First-principles data

A substitutional Ag impurity at the Al site in corundum (alumina) (charge 0, spin 1, about C3 symmetry, nucleus: O with 4 Al at 1.85 to 1.97 Å, 4.73 Å from the atom with the most spin, mean of 3 alike) was studied in r²SCAN on HSE06 geometries, where its nuclear quadrupole coupling constant of ¹⁷O equals 2.36 MHz and its atomic spin population (Voronoi partitioning) equals 0.013 electrons.